Computed values

1. H-covered Si(001)-2×1 with rebonded SB steps, reaction Si2H6(g) + H* → SiH3* + SiH4(g) (exchange with a surface group; the molecule's Si atom gives one of its own H atoms to the leaving group, and takes the surface's) at a surface Si atom that is rebonded to a step, 4.73 nm² cell: transition-state theory on RPBE//r2SCAN+rVV10 (remark: not checked against measurements) log10 of the reaction rate per free site in s⁻¹ from the gas at 1 Torr and 400 °C -12.2, log10 of the reaction rate per free site in s⁻¹ from the gas at 1 Torr and 600 °C -8.7, log10 of the reaction rate per free site in s⁻¹ from the gas at 1 Torr and 800 °C -6.5, log10 of the reaction rate per free site in s⁻¹ from the gas at 1 Torr and 1000 °C -5.0
2. OH-terminated amorphous SiO2 (4.1 OH/nm²), reaction O-SiHMe2* + H2O → O-SiMe2(OH)* + H2 (co-reactant's ligand exchange; following O-H* + SiH2Me2 → O-SiHMe2* + H2; the grafted Si is bonded to one O of the surface), surface cell area 1.45 nm²: transition-state theory on ωB97M-V//r2SCAN+rVV10 with a CCSD(T) cluster correction (remark: r2SCAN+rVV10 missed its lab check on barriers; one patch of a glass that a learned potential made) log10 of the reaction rate per free site in s⁻¹ from the gas at 1 Torr and 100 °C -13.0, log10 of the reaction rate per free site in s⁻¹ from the gas at 1 Torr and 200 °C -10.2, log10 of the reaction rate per free site in s⁻¹ from the gas at 1 Torr and 300 °C -8.3, log10 of the reaction rate per free site in s⁻¹ from the gas at 1 Torr and 400 °C -7.0, common logarithm of the rate constant in s⁻¹ for the adsorbed reactant to cross the barrier at 100 °C -8.6, common logarithm of the rate constant in s⁻¹ for the adsorbed reactant to cross the barrier at 200 °C -4.6